DFT results

1T-TiS2, -2% [11-20] uniaxial strain / GFN1-xTB (tight binding) (remark: doubtful: it relaxed to a cell whose proportions differ from the given one's by over 8%; without LO-TO splitting) / highest zone-center phonon: 314 cm-1
CuO in Pca21, at the lattice parameters of SnO / r2SCAN+rVV10 / magnetic moment: 0.44 μB/atom